Calculated properties

formula & symmetry & system & functional & remark & result \\
\hline
ScAlBr6 & Fm-3m & on the lattice of ScGaBr6 & TASK & doubtful & direction-averaged hole mass m$_{h}$ (harmonic mean) 1.128 m0 \\
monoclinic C$_{8}$H$_{4}$N$_{2}$S$_{2}$ & P2$_{1}$/c, #14 & P = 4.5 GPa & r2SCAN+D4 & - & direction-averaged hole mass m$_{h}$ (harmonic mean) 1.731 m0 \\
orthorhombic Cs$_{3}$SbO$_{4}$ & Imm2, #44 & - & mBJ & doubtful & direction-averaged hole mass m$_{h}$ (harmonic mean) 8.117 m0 \\
tetragonal Cs$_{2}$ScAlF$_{4}$Cl$_{4}$ & I4/mmm, #139 & - & SG4 & doubtful & direction-averaged hole mass m$_{h}$ (harmonic mean) 1.455 m0 \\
hexagonal AlB$_{5}$N$_{5}$As & P$\bar{6}$m2, #187 & - & r2SCAN+D3(BJ) & - & direction-averaged hole mass m$_{h}$ (harmonic mean) 0.092 m0; median optical transition energy E$_{med}$ 3.675 eV \\
Ba2BiTaO6 & R-3 & - & DFT-LDA & doubtful & direction-averaged hole mass m$_{h}$ (harmonic mean) 0.400 m0 \\
rhombohedral CaLi$_{4}$P$_{2}$ (calcium lithium phosphide) & R$\bar{3}$m, #166 & - & DFT (PBEsol) & - & direction-averaged hole mass m$_{h}$ (harmonic mean) 0.405 m0 \\
ScHI2 & R3m & +4.5% shear strain between [1-100] and [0001] & optB88-vdW & - & direction-averaged hole mass m$_{h}$ (harmonic mean) 0.867 m0 \\
hexagonal Na$_{3}$Ba$_{3}$As$_{2}$Bi & P$\bar{6}$2m, #189 & P = 4.5 GPa & DFT (PBEsol) & - & direction-averaged hole mass m$_{h}$ (harmonic mean) 0.198 m0 \\
monoclinic Si$_{2}$H$_{2}$Cl$_{4}$ & P2$_{1}$/c, #14 & +1% uniaxial strain parallel to [001] & r2SCAN+rVV10 & doubtful & direction-averaged hole mass m$_{h}$ (harmonic mean) 6.675 m0 \\
monoclinic C$_{6}$F$_{4}$Br$_{2}$ & P2$_{1}$/c, #14 & same cell size and shape as C$_{6}$F$_{4}$I$_{2}$ & rVV10 & - & direction-averaged hole mass m$_{h}$ (harmonic mean) 2.405 m0 \\
trigonal TiSn$_{3}$SSe$_{7}$ & P3m1, #156 & - & MVS & - & direction-averaged hole mass m$_{h}$ (harmonic mean) 0.214 m0 \\
orthorhombic SeO$_{2}$Cl$_{2}$ & Fdd2, #43 & P = 2 GPa & HSE06+D3 & doubtful & direction-averaged hole mass m$_{h}$ (harmonic mean) 3.074 m0 \\
rhombohedral Pb$_{2}$Y$_{2}$ZnW$_{2}$O$_{12}$ & R$\bar{3}$, #148 & (0001) biaxial strain, ε$_{∥}$ = +1%, ε$_{⊥}$ = 0 & DFT (PBEsol) & - & direction-averaged hole mass m$_{h}$ (harmonic mean) 0.952 m0; strain-induced change in total energy 2.295 meV per atom; mean in-plane normal stress in the tension-positive convention 3.312 GPa \\
rhombohedral SrB$_{2}$PtO$_{6}$ & R$\bar{3}$, #148 & (0001) biaxial strain, ε$_{∥}$ = -3.6%, ε$_{⊥}$ = 0 & DFT (PBEsol) & - & direction-averaged hole mass m$_{h}$ (harmonic mean) 1.929 m0; mean in-plane normal stress in the tension-positive convention -14.64 GPa \\
trigonal HfSn$_{3}$S$_{8}$ (hafnium tin sulfide) & P3m1, #156 & same cell size and shape as TiSn$_{3}$S$_{8}$ & r2SCAN+D3(BJ) & - & direction-averaged hole mass m$_{h}$ (harmonic mean) 0.409 m0 \\